Computed values

The ligand transfer Cl* + BBr3 → Br* + BClBr2, which hands Br to a top Hf atom (originally bonded to 4 O and 3 Cl) on chlorinated m-HfO₂(-111) with 9.2 Cl/nm² (1.31 nm² surface cell) was studied in ωB97M-V//r2SCAN+rVV10 (remark: not checked against measurements; a far lower form of the product probably exists; includes the strain of a crowded layer), where its reaction energy from the separated reactants to the separated products equals -0.07 eV, its reaction energy from the separated reactants to the adsorbed products, before desorption equals -0.43 eV and its E_des of the gaseous product equals 0.36 eV. Within transition-state theory on ωB97M-V//PBE0-D3(BJ), the gas-phase reaction SiH2Cl2 → SiHCl + HCl (remark: not checked against measurements) is found to have a log10 of the high-pressure-limit rate constant in s⁻¹ at 200 °C of -18.5, a log10 of the high-pressure-limit rate constant in s⁻¹ at 300 °C of -12.8 and a log10 of the high-pressure-limit rate constant in s⁻¹ at 400 °C of -8.7. Within scalar-relativistic PBE0, the isolated neutral Kr–Pt diatomic system (lowest-energy state found, zero impact parameter, as a function of c.m. collision energy) (remark: not checked against measurements) is found to have a turning-point distance for a collision energy of 300 eV of 0.944 Å, a turning-point distance for a collision energy of 1000 eV of 0.701 Å and a turning-point distance for a collision energy of 3000 eV of 0.514 Å. Within a mean-field microkinetic model on rev-vdW-DF2 (worse than guessing on published processes), the thermal ALD process for TaSi₂ with Ta(CH₃O)₅ as the first precursor and Si₂H₆ as the second reactant on Si-terminated TaSi₂(10-12) (doses: 10 Pa for 2 s then 100 Pa for 10 s, with 5 s purges) (remark: this model missed its lab check; growth from the precursor alone may be false; the model has no sink for the precursor's carbon, so any that stays limits growth; saturation is unsure, as dense layers rebuild the surface; no growth of TaSi2, with solid SiC favoured; that may be false, as this functional puts deposition too far uphill) is found to have a net Si loading per cycle at T = 100 °C of 0.00 atoms/nm², a net Ta loading per cycle at T = 100 °C of 0.00 atoms/nm², a net Si loading per cycle at T = 400 °C of 0.17 atoms/nm² and a net Ta loading per cycle at T = 400 °C of 0.086 atoms/nm². SiH₂Cl₂(ads) on bare β-phase Ga₂O₃(010) (undissociated, 0.73 molecules/nm²) was studied in r2SCAN+rVV10 (remark: the surface is metastable, as it has a lower form; at best metastable, as a reacted form is lower in r2SCAN+rVV10), where its slab deformation energy equals 1.71 eV, its adsorbate distortion energy equals 2.98 eV, its interaction energy of the strained adsorbate and surface in the distortion/interaction analysis equals -6.83 eV, its nonlocal vdW term of the adsorption energy equals -0.41 eV, its zero-point vibrational energy difference upon adsorption equals 0.06 eV and its highest harmonic ν̃ of the adsorbate equals 2326 cm-1. H interstitial in amorphous In-Ga-Zn-O (In:Ga:Zn = 3:1:2) (number of atoms: 168, sample index: 4) was studied in HSE06 + transition-state theory with r2SCAN prefactors (remark: a learned potential made the glass; the activation energy is too high, to judge by measurements), where its log10 of the defect diffusion coefficient in cm²/s for charge state +1 at 100 °C equals -17.3, its log10 of the defect diffusion coefficient in cm²/s for charge state +1 at 200 °C equals -13.8, its log10 of the defect diffusion coefficient in cm²/s for charge state +1 at 300 °C equals -11.6 and its log10 of the defect diffusion coefficient in cm²/s for charge state +1 at 400 °C equals -10.1. Within B3LYP-D4/C-PCM, the aqueous cleavage of the Si-N bond of Si(OSi(OH)3)(OH)2-NHSiH3 (a cluster model of nitride with silica on it) by acid hydrolysis with H3O⁺ (extra explicit waters: 3, etchant: 1 M, mechanism: associative) (remark: this method missed its lab check; ωB97M-V's Si-N barriers are far below those from measured etch rates) is found to have a free energy rise between the two structures that determine the ωB97M-V barrier (25 °C) of 39.9 kJ mol⁻¹. Within RPBE//rev-vdW-DF2, the Sc(CH₃)Br₂* fragmentation step giving ScBr₂* + CH₃* on an Al₃Sc(111) slab with an Al/Sc mixed termination is found to have a forward barrier E_a,fwd, referenced to the adsorbed reactant of 0.61 eV.